| Compound | Space group | Functional | Formation energy [eV per atom] |
|---|---|---|---|
| SrMgN (strontium magnesium nitride) | Cmcm | r²SCAN | -0.72 |
| LiZn2GaS4 | I-42m | r²SCAN | -1.08 |